| Compound | System | Method | Remark | Reaction energy from the separated reactants to the adsorbed products [eV] |
|---|---|---|---|---|
| bare (110) face of copper | reaction [C6H6N]* + MoCl5 → Cl* + [C6H6N]MoCl4* at a full inhibitor layer of aniline (bound by aniline → C6H6N* + ½ H2; 3.7 per nm²), A = 1.08 nm² per cell | r2SCAN+rVV10 | not checked against measurements | -1.60 |